## Ca2CrNbO6 (P2_1/c)
SOGGA results
remark: not the ground state
maximum local spin moment: 2.667 μB

## CuGaPt4(100) surface (C2/m), 22.0 Å thick film
optPBE-vdW results
electronic density of states near the Fermi level (within about 0.2 eV): 0.610 states/eV per atom

## In6P5As (Pmm2), Al substituting for In (site 4 of 4), 1 in 12
MS-PBEl results
remark: doubtful: it includes the strain energy of another functional's geometry
substitutional energy: -0.79 eV

## LiNbO3-type magnesium titanate, As incorporated on the Ti sublattice, on 1 of 8 sublattice sites
DFT (PBEsol) results
remark: doubtful
maximum local spin moment: 0.068 μB

## Ge2NbSb2Zr (P4mm), neutral Zr-on-Ge antisite, 24-atom host supercell
HSE06 hybrid DFT results
electronic density of states near the Fermi level (within about 0.4 eV): 0.295 states/eV per atom

## calcium selenate (Cmce)
optB86b-vdW results
calculated largest energy gap near the Fermi level: 3.986 eV
calculated HOMO-LUMO gap: 3.986 eV

## HfSe3Te3Zr2, As incorporated on the Te sublattice (site 3 of 3) in a sheet, on 1 of 9 sublattice sites
r2SCAN+SOC results
remark: doubtful: it includes the strain energy of another functional's geometry
substitutional energy: 0.88 eV

## As2K (C2/m), Cs incorporated on the K sublattice, on 1 of 12 sublattice sites
r2SCAN meta-GGA results
cell length a: 13.22 Å
unit cell dimension b: 3.654 Å
cell parameter along the c axis: 9.028 Å
mean dopant-site bond length (CN = 10): 3.632 Å
ΔV_atom/V_atom: 1.735 %

## Co2Cu2Ni3Ru (C2/m)
r2SCAN meta-GGA results
magnetic moment per atom: 0.91 μ_B/atom

## BaSi6 (Cmcm), neutral Si interstitial, 28-atom simulation cell, Si-rich chemical potentials
HSE06 hybrid DFT results
remark: doubtful: it includes the strain energy of another functional's geometry
defect formation enthalpy ΔHf: 2.46 eV

## ScAlN2 (P3m1)
HSE06 hybrid DFT results
calculated minimum vertical band gap: 4.361 eV

## Bi2S2Te (R3m)
HSE06+D3 results
cell length a: 4.118 Å
cell parameter along the c axis: 29.37 Å
density: 7.042 g/cc
mean NN distance: 2.884 Å
mean interlayer d-spacing: 9.791 Å